cubic LiMnPd2 in Fm-3m by r²SCAN → formation energy per atom -0.48 eV per atom